Computed values

1. tetragonal Ir5MoV4 [P4/mmm, no. 123]: PET-MAD-S 1.6 (machine-learned potential) lowest ω_opt(Γ) (< 0 if imaginary) 49.65 1/cm